Co (P63/mmc) (under a constant hydrostatic pressure of 4 GPa, in shear on (0001) along [1-100], other stresses relaxed, stress and strain counted from the hydrostatic state) was studied in GGA-PBEsol, where its interatomic distance of the Co-Co neighbours stretched most by the load at 10.5% strain in shear equals 2.643 Å and its interatomic distance of the Co-Co neighbours stretched most by the load at 14% strain in shear equals 2.784 Å.